{"compound": "Sn2AlTaO6", "space_group": "P4/mmm", "method": "mBJ", "remark": "doubtful", "m_e* [m₀]": 0.52}
{"compound": "In₂Ga₂SSe₃", "space_group": "P3m1", "system": "external pressure of 2 GPa", "method": "PBE+D3(BJ)", "average volume per atom [Å³/atom]": 24.6}
{"compound": "ZrSn₂", "space_group": "Fddd", "method": "PET-OMAD-S (machine-learned potential)", "average volume per atom [Å³/atom]": 22.1}
{"compound": "B₃NPAs", "space_group": "P3m1", "method": "PET-OMat-S (machine-learned potential)", "bulk modulus [GPa]": 165}
{"compound": "TiNbAl₆", "space_group": "C2/m", "method": "optB88-vdW", "average volume per atom [Å³/atom]": 16.1}
{"compound": "GaAlPSb", "space_group": "P3m1", "method": "SevenNet-0 (machine-learned potential)", "average volume per atom [Å³/atom]": 24.6}
{"compound": "LiNiGa₂", "space_group": "Fm3̄m", "system": "in the unit cell of LiPtGa₂", "method": "GGA-PBEsol", "DOS within ~0.2 eV of E_F [states/eV per atom]": 0.310, "average Fermi velocity [10⁵ m/s]": 8.250, "maximum site-projected spin moment [μ_B]": 0.000}
{"compound": "BaHg₂As₂", "space_group": "I4/mmm", "method": "PET-OMAD-S (machine-learned potential)", "E_form [eV atom⁻¹]": -0.44}
{"compound": "ReSSe", "space_group": "P-6m2", "method": "PET-OMat-S (machine-learned potential)", "remark": "doubtful: it includes the strain energy of another functional's geometry", "E_form [eV atom⁻¹]": -0.16}
{"compound": "ZnSnO3", "space_group": "R-3", "system": "on the lattice of ZnGeO3", "method": "PET-MAD-S 1.6 (machine-learned potential)", "elastic constant C44 [GPa]": 77.76}
{"compound": "EuHgCl₄", "space_group": "I4₁/a", "method": "PBE+U", "unit cell dimension a [Å]": 6.866, "lattice parameter c [Å]": 14.55}
{"compound": "TiW₄", "space_group": "Fmmm", "method": "WC", "DOS within ~0.2 eV of E_F [states/eV per atom]": 0.685}
{"compound": "MgZnSn₂O₆", "space_group": "R3", "method": "mBJ", "theoretical E_g (direct) [eV]": 3.178}
{"compound": "Rb₂Ca₂Cl₅Br", "space_group": "Cmmm", "method": "PET-MAD-S 1.6+D3(BJ) (machine-learned potential)", "VRH shear modulus G [GPa]": 13.59, "E_VRH [GPa]": 34.79, "Hill-averaged Poisson ratio": 0.280, "v_L (polycrystal) [km/s]": 4.062, "transverse elastic wave velocity in the polycrystal [km/s]": 2.247, "Debye temperature (elastic) [K]": 236.4}
{"compound": "CoCu", "space_group": "C2/m", "system": "[001]–[010] shear strain: +1.12%", "method": "GGA-PBE", "average nearest-neighbor distance [Å]": 2.442, "d_min(Cu–first shell) [Å]": 2.458, "distance from Cu to its farthest first-shell neighbor [Å]": 2.645}
{"compound": "Sr2TiRuO6", "space_group": "I4/m", "system": "+1% biaxial strain in the (100) plane", "method": "MACE-MPA-0 (machine-learned potential)", "strain energy per atom [meV per atom]": 1.962, "mean in-plane stress σ_∥ (positive = tensile) [GPa]": 2.512}
{"compound": "Ge3TiO8", "space_group": "C2/m", "method": "r²SCAN", "density ρ [g/cm^3]": 5.655, "average nearest-neighbor distance [Å]": 1.892, "unit cell dimension a [Å]": 8.914, "unit cell dimension b [Å]": 5.815, "lattice parameter c [Å]": 4.461, "lattice parameter β (conventional cell) [°]": 90.24}
{"compound": "ordered Si₀.₅Sn₀.₅", "space_group": "P3̄m1", "method": "GGA-PBE", "E_form [eV atom⁻¹]": 0.25}
{"compound": "TiNbSi₂", "space_group": "Immm", "system": "ε_[010] = -3.6%, uniaxial", "method": "GGA-PBEsol", "unit cell dimension a [Å]": 3.556, "unit cell dimension b [Å]": 4.317, "lattice parameter c [Å]": 7.602, "density ρ [g/cm^3]": 5.604, "average nearest-neighbor distance [Å]": 2.593, "d_min(Nb–first shell) [Å]": 2.622}
{"compound": "tin monocarbide (SnC)", "space_group": "R3m", "system": "+1.5% (0001) biaxial strain", "method": "GGA-PBE", "theoretical E_g (direct) [eV]": 0.516}
{"compound": "cinnabar-type mercuric selenide", "system": "+2.25% (0001) biaxial strain", "method": "GW (G0W0@PBE)", "theoretical E_gap [eV]": 1.25, "observed": "unstrained HgSe (F-43m): band gap 0.0 eV (zero-gap material)"}
{"compound": "Sr₂PtTeO₆", "space_group": "I4/m", "system": "external pressure of 6 GPa", "method": "GGA-PBE", "volume change [%]": -3.834}
{"compound": "Ta5V2C6Si", "space_group": "R3m", "system": "+2% biaxial strain in the (0001) plane", "method": "PET-OMat-S (machine-learned potential)", "strain energy per atom [meV per atom]": 12.46, "mean in-plane stress σ_∥ (positive = tensile) [GPa]": 8.460}
{"compound": "PtIr₃GeSi₃", "space_group": "Pm", "method": "LDA", "average volume per atom [Å³/atom]": 14.5}